Computed values

## low quartz (SiO2), substitutional Zr on the Si site, charge -1, spin 1/2, about C2 symmetry, nucleus: O with 1 Si at 1.58 Å and 1 Zr at 2.00 Å, 2.0 Å from the atom with the most spin, mean of 2 alike
HSE06 results
remark: a lower, rearranged state exists
Fermi contact hyperfine coupling a_iso of ¹⁷O: -1.90 MHz
¹⁷O axial hyperfine parameter b with A∥ = a + 2b: -4.13 MHz
¹⁷O quadrupolar coupling constant CQ: -2.48 MHz
quadrupole asymmetry parameter: 0.49
N↑ − N↓ in the atom's Voronoi cell: 0.052 electrons
atomic p spin population ρp (PAW sphere): 0.013 electrons

## alpha-Al2O3 (space group R-3c, #167), substitutional Ga on the Al site, charge +1, spin 1/2, about C1 symmetry, nucleus: O with 3 Al at 1.87 to 1.95 Å and 1 Ga at 2.04 Å, 2.67 Å from the atom with the most spin
PBEsol on HSE06 geometries results
Fermi contact hyperfine coupling a_iso of ¹⁷O: -0.83 MHz
¹⁷O axial hyperfine parameter b with A∥ = a + 2b: -4.85 MHz
¹⁷O quadrupolar coupling constant CQ: 2.22 MHz
N↑ − N↓ in the atom's Voronoi cell: 0.028 electrons

## rutile TiO2 (space group P42/mnm, #136), substitutional Ga on the Ti site, charge 0, spin 1/2, about C1 symmetry, nucleus: O with 1 Ga at 2.04 Å and 2 Ti at 2.14 Å, with the most spin
PBEsol on HSE06 geometries results
Fermi contact hyperfine coupling a_iso of ¹⁷O: -20.7 MHz
¹⁷O axial hyperfine parameter b with A∥ = a + 2b: -77.0 MHz
¹⁷O quadrupolar coupling constant CQ: -6.33 MHz
N↑ − N↓ in the atom's Voronoi cell: 0.535 electrons

## HfSiO4 (space group I41/amd), interstitial H next to interstitial H, charge -1, spin 1/2, about C2 symmetry, nucleus: O with 1 Si at 1.63 Å and 2 Hf at 2.16 to 2.22 Å, 2.4 Å from the atom with the most spin, mean of 2 alike
r2SCAN on HSE06 geometries results
remark: this charge is never the stable one; in a test radical the isotropic part was over 25% off the all-electron value
Fermi contact hyperfine coupling a_iso of ¹⁷O: -24.3 MHz
¹⁷O axial hyperfine parameter b with A∥ = a + 2b: -3.91 MHz

## monoclinic HfO2 (space group P21/c), interstitial Ta, charge +2, spin 1/2, about C1 symmetry, nucleus: O with 4 Hf at 2.13 to 2.25 Å, 3.37 Å from the atom with the most spin
r2SCAN on HSE06 geometries results
remark: in a test radical the isotropic part was over 25% off the all-electron value
Fermi contact hyperfine coupling a_iso of ¹⁷O: -13.0 MHz
¹⁷O axial hyperfine parameter b with A∥ = a + 2b: -2.86 MHz

## tetragonal SrTiO3 (space group I4/mcm), vacancy of Ti, charge -1, spin 1/2, about C1 symmetry, nucleus: O with 2 Ti at 1.86 to 2.06 Å and 3 Sr at 2.70 to 2.84 Å, 2.9 Å from the atom with the most spin
DD-PBE0 on HSE06 geometries results
remark: this charge is never the stable one; the state is in doubt; some of the distortion may be the host's own
Fermi contact hyperfine coupling a_iso of ¹⁷O: -4.70 MHz
¹⁷O axial hyperfine parameter b with A∥ = a + 2b: -3.24 MHz
¹⁷O quadrupolar coupling constant CQ: 1.07 MHz
N↑ − N↓ in the atom's Voronoi cell: 0.019 electrons

## rutile SnO2, N–H complex (N_O–H_i), charge +1, spin 1/2, about Cs symmetry, nucleus: O with 3 Sn at 2.06 to 2.07 Å, 2.93 Å from the atom with the most spin, mean of 2 alike
DD-PBE0 on HSE06 geometries results
remark: a lower, rearranged state exists
Fermi contact hyperfine coupling a_iso of ¹⁷O: -0.30 MHz
¹⁷O axial hyperfine parameter b with A∥ = a + 2b: -1.62 MHz
¹⁷O quadrupolar coupling constant CQ: 6.41 MHz
N↑ − N↓ in the atom's Voronoi cell: 0.006 electrons

## Si2N2O (space group Cmc21, #36), Al–H complex (Al_Si–H_i), charge +1, spin 1/2, about C1 symmetry, nucleus: O with 2 Si at 1.60 to 1.64 Å, 2.64 Å from the atom with the most spin
DD-PBE0 on HSE06 geometries results
Fermi contact hyperfine coupling a_iso of ¹⁷O: -12.5 MHz
¹⁷O axial hyperfine parameter b with A∥ = a + 2b: -5.08 MHz
¹⁷O quadrupolar coupling constant CQ: -5.14 MHz
N↑ − N↓ in the atom's Voronoi cell: 0.026 electrons

## β-Ga2O3 (space group C2/m), Cu on Ga's site, charge -1, spin 1/2, on the Ga site with 6 O at a mean 2.00 Å, about C1 symmetry, nucleus: O with 2 Ga at 1.80 to 1.88 Å and 1 Cu at 2.08 Å, 2.08 Å from the atom with the most spin
r2SCAN on HSE06 geometries results
remark: in a test radical the isotropic part was over 25% off the all-electron value
Fermi contact hyperfine coupling a_iso of ¹⁷O: -11.1 MHz
¹⁷O axial hyperfine parameter b with A∥ = a + 2b: -5.29 MHz

## HfZrO4 (space group Pc), C on O's site, polar orthorhombic phase, Hf and Zr in alternate (001) planes, charge +1, spin 1/2, on the O site with 2 Hf and 2 Zr at a mean 2.19 Å, about C1 symmetry, nucleus: O with 2 Zr at 2.04 to 2.18 Å and 1 Hf at 2.10 Å, 2.72 Å from the atom with the most spin
r2SCAN on HSE06 geometries results
remark: this charge is never the stable one; in a test radical the isotropic part was over 25% off the all-electron value
Fermi contact hyperfine coupling a_iso of ¹⁷O: -12.5 MHz
¹⁷O axial hyperfine parameter b with A∥ = a + 2b: -5.26 MHz

## rocksalt MgO, substitutional N on the O site, charge +2, spin 1/2, about C2v symmetry, nucleus: O with 6 Mg at 2.10 to 2.16 Å, 2.72 Å from the atom with the most spin, mean of 4 alike
HSE06 results
remark: this charge is never the stable one
Fermi contact hyperfine coupling a_iso of ¹⁷O: -2.95 MHz
¹⁷O axial hyperfine parameter b with A∥ = a + 2b: -4.25 MHz
N↑ − N↓ in the atom's Voronoi cell: 0.023 electrons
integrated s spin density inside the atomic PAW sphere: 0.001 electrons
atomic p spin population ρp (PAW sphere): 0.020 electrons

## baddeleyite (ZrO2), substitutional Si on the Zr site, charge -1, spin 1/2, about C1 symmetry, nucleus: O with 3 Zr at 2.08 to 2.14 Å, 2.83 Å from the atom with the most spin
HSE06 results
Fermi contact hyperfine coupling a_iso of ¹⁷O: -39.3 MHz
¹⁷O axial hyperfine parameter b with A∥ = a + 2b: -3.86 MHz
¹⁷O quadrupolar coupling constant CQ: 0.87 MHz
quadrupole asymmetry parameter: 0.52
N↑ − N↓ in the atom's Voronoi cell: 0.047 electrons
integrated s spin density inside the atomic PAW sphere: 0.004 electrons

## bixbyite In2O3 (space group Ia-3), Ru on In's site, charge +2, spin 3/2, on the In site with 6 O at a mean 2.18 Å, about S6 symmetry, nucleus: O with 4 In at 2.11 to 2.25 Å, 4.01 Å from the atom with the most spin, mean of 6 alike
PBEsol on HSE06 geometries results
Fermi contact hyperfine coupling a_iso of ¹⁷O: -0.78 MHz
¹⁷O axial hyperfine parameter b with A∥ = a + 2b: -0.44 MHz
¹⁷O quadrupolar coupling constant CQ: 1.63 MHz
N↑ − N↓ in the atom's Voronoi cell: 0.008 electrons

## wurtzite AlN (space group P63mc), O on N's site next to a vacancy of N, charge -1, spin 1/2, about Cs symmetry, nucleus: O with 3 Al at 1.81 to 1.89 Å, part of the defect, 2.54 Å from the atom with the most spin
r2SCAN on HSE06 geometries results
remark: in a test radical the isotropic part was over 25% off the all-electron value
Fermi contact hyperfine coupling a_iso of ¹⁷O: -11.0 MHz
¹⁷O axial hyperfine parameter b with A∥ = a + 2b: -1.49 MHz

## hexagonal La2O3, H–O complex (H_i–O_i), charge 0, spin 1/2, about Cs symmetry, nucleus: O with 1 O at 2.02 Å and 4 La at 2.32 to 2.54 Å, with the most spin
DD-PBE0 on HSE06 geometries results
remark: this charge is never the stable one
Fermi contact hyperfine coupling a_iso of ¹⁷O: -97.4 MHz
¹⁷O axial hyperfine parameter b with A∥ = a + 2b: -80.5 MHz
¹⁷O quadrupolar coupling constant CQ: -7.51 MHz
N↑ − N↓ in the atom's Voronoi cell: 0.497 electrons

## ZnGaInO4 (space group P2/m, #10), F–F complex (F_O–F_i), Ga and Zn ordered in rows, charge +2, spin 1, on the O site with 2 Ga and 2 Zn at a mean 1.99 Å, about C1 symmetry, nucleus: O with 1 Ga at 1.94 Å and 2 Zn at 2.05 Å, with the most spin
PBEsol on HSE06 geometries results
remark: the defect's images may have set the spin's place
Fermi contact hyperfine coupling a_iso of ¹⁷O: -11.0 MHz
¹⁷O axial hyperfine parameter b with A∥ = a + 2b: -34.4 MHz
¹⁷O quadrupolar coupling constant CQ: -5.38 MHz
N↑ − N↓ in the atom's Voronoi cell: 0.452 electrons